Simulation summary

At the vdW-DF-cx level, tetragonal CaScSe2(100) surface (P4/nmm, No. 129) (film thickness 7.9 Å) (remark: doubtful: it includes the strain energy of another functional's geometry) shows a surface energy per unit area of 1.01 J/m^2.
According to HSE12+SOC, monoclinic Sc2In2GaN5(100) surface (C2/m, No. 12) (film thickness 9.2 Å) (remark: doubtful: it includes the strain energy of another functional's geometry) has a surface energy per unit area of 3.08 J/m^2.
According to DFT-PBEsol, the (110) surface of TiV2Mo (F-43m) (6.5 Å film) has a surface energy per unit area of 2.50 J/m^2.
According to hybrid DFT (HSE06), a Mn substitutional on Mg in tetragonal MgZr3Ti2 (P4/mmm, No. 123) (1-in-4 replacement) has a D(E) averaged from about 0.4 eV below to about 0.4 eV above E_F of 0.852 states/eV per atom, a spin polarization near E_F of -0.24 %, a net spin magnetisation per cell of 3.977 μB and a maximum local spin moment of 4.600 μB.
At the hybrid DFT (HSE06) level, trigonal CuPd6AuSn4(10-10) surface (P-3m1, No. 164) (film thickness 7.8 Å) shows a workfunction of 4.53 eV.
At the hybrid DFT (HSE06) level, a neutral La vacancy (next to 3 Bi and 3 Te) in La8SnBi3Te4 (R-3m) (32-atom cell, from the pure elements) (remark: doubtful: it includes the strain energy of another functional's geometry) shows a formation energy E_f of 2.79 eV.
At the hybrid DFT (HSE06) level, BaSrCaPbSe4 (P2/m) shows a calculated bandgap of 2.81 eV.
At the SCAN+rVV10 level, tetragonal Mg3ZnSe4 (I-42m, No. 121) shows a harmonic average of the effective mass of holes over crystal directions of 0.483 mₑ.
According to MACE-MPA-0 (machine-learned potential), a Sc substitutional on Ti in tetragonal TiRu4Ge3 (I4/mmm, No. 139) (1-in-4 replacement) has a ΔE_sub of 0.06 eV.
According to DFT (LDA), a Zn substitutional on B (site 1 of 6) in orthorhombic B8N3P4As (Pmm2, No. 25) (doped with 6.25% zinc) (remark: doubtful) has a net spin magnetisation per cell of 0.002 μB and a maximum local spin moment of 0.000 μB.
At the DFT (r2SCAN) level, a neutral missing Cd atom (site 4 of 4) in trigonal Mg2Cd4SeTe5 (P3m1, No. 156) (periodic cell with 48 atoms) shows a mean radial displacement of the defect's first coordination shell (positive outward) of -0.202 Å and a largest atomic shift in the host crystal of 0.246 Å.
At the DFT (r2SCAN) level, hexagonal La3Rh2In3(10-10) surface (P-62m, No. 189) (film thickness 6.6 Å) shows a workfunction of 3.10 eV.